IrF₃ + H channel of gas-phase IrHF₃ dissociation
functional: CCSD(T)//ωB97X-D3(BJ)
remark: not checked against measurements
energy required to break the bond at T = 0 K: 2.49 eV

gas-phase dissociation GaMe2(nPr) → GaMe(nPr) + CH3
functional: ωB97M-V//ωB97X-D3(BJ)
remark: not checked against measurements
energy required to break the bond at T = 0 K: 3.24 eV

gas-phase dissociation TeCl(OMe) → TeCl + OCH3
functional: B2GP-PLYP-D3(BJ)//ωB97X-D3(BJ)
remark: not checked against measurements
energy required to break the bond at T = 0 K: 2.23 eV

the gas-phase dissociation TaCl4 → TaCl3 + Cl
functional: PBE0-D3(BJ)//ωB97X-D3(BJ)
remark: not checked against measurements; a ground state's spin is unsure
energy required to break the bond at T = 0 K: 4.41 eV